DFT results

Ag₂Au₃Ga (space group C2/c, #15) | r²SCAN | DOS at E_F with SOC: 0.28 per eV per atom
Ga₂HfTi₃ (space group Pmc2₁, #26) | r²SCAN | DOS at E_F with SOC: 0.61 per eV per atom
As₃GaPt₄Sr₂ (space group P4̄m2, #115) | r²SCAN | DOS at E_F with SOC: 0.51 per eV per atom
GeSe₂Sn (space group P2₁/m, #11) | r²SCAN+rVV10 | DOS at E_F with SOC: 0.002 per eV per atom
Ti2ReB2 (space group P4/mbm) | r²SCAN | DOS at E_F with SOC: 0.21 per eV per atom
HfIr₃Lu₂ (space group P4/mmm, #123) | r²SCAN | DOS at E_F with SOC: 0.37 per eV per atom | E_coh with spin-orbit coupling: 6.61 eV per atom
Sr2Ag3AuAl4 (space group P-4m2) | r²SCAN | DOS at E_F with SOC: 0.44 per eV per atom
NbCoPt6 (space group C2/m) | r²SCAN | DOS at E_F with SOC: 0.68 per eV per atom | E_coh with spin-orbit coupling: 5.62 eV per atom